DFT results

Y2C3N6 (C2/m), +2.4% biaxial strain in the (001) plane, other dimensions held by DFT-PBEsol → static k value 12.1
barium tungsten fluoride (BaWF₆) (Fm3̄m), [001] axis strained by +2%, remaining dimensions unchanged by SevenNet-l3i5 (machine-learned potential) → total energy per atom referenced to zero strain 3.048 meV atom⁻¹, longitudinal stress in uniaxial tension (+) or compression (−) 1.880 GPa